Computed values

| Formula | Symmetry | Functional | Magnetic moment [μB/atom] |
|---|---|---|---|
| TiCo4Ag3 | I4/mmm, no. 139 | optB88-vdW | 0.58 |